DFT results

Within optB88-vdW//rev-vdW-DF2, the reaction N2H4* → 2 NH2* on Ru(10-15) precovered with 0.6 cymene per nm² (1.69 nm² cell, cymene: p-cymene) (remark: the same calculation in rev-vdW-DF2 missed its lab check on clean surfaces' barriers; the search may have missed a lower arrangement of the layer; any barrier to entering the layer is left out) is found to have an apparent activation barrier, referenced to the gas-phase reactant of -1.47 eV.
the reaction Ir(C2H4)2(acac)* → Ir(CH3C(O)CC(CH3)O)(C2H4)2* + H* on Ir(111) precovered with 11.2 Al per nm² (1.61 nm² cell, acac: acetylacetonate) was studied in optB88-vdW//rev-vdW-DF2 (remark: the same calculation in rev-vdW-DF2 missed its lab check on clean surfaces' barriers; the barrier may be too high, as the path starts above the reactants' lowest state; the surface itself rearranges; the search may have missed a lower arrangement of the layer), where its apparent activation barrier, referenced to the gas-phase reactant equals -1.91 eV.
the reaction N2H4* → 2 NH2* on Rh(211) precovered with 1.7 (EtCp) per nm² (1.78 nm² cell) was studied in RPBE//rev-vdW-DF2 (remark: any barrier to entering the layer is left out), where its apparent activation barrier, referenced to the gas-phase reactant equals -0.40 eV.